Compound; Case; Theory; Remark; Smallest-magnitude principal value of the ¹³⁹La hyperfine tensor [MHz]; Intermediate-magnitude principal value of the ¹³⁹La hyperfine tensor [MHz]; Principal ¹³⁹La hyperfine coupling of largest magnitude [MHz]
A-type La2O3; germanium–germanium complex (Ge_La–Ge_La), charge +1, spin 1/2, about C1 symmetry, nucleus: La with 7 O at 2.31 to 3.03 Å, 4.89 Å from the atom with the most spin; hybrid DFT (HSE06); "this charge is never the stable one; the isotropic part lacks core polarization"; 10.6; 10.7; 17.8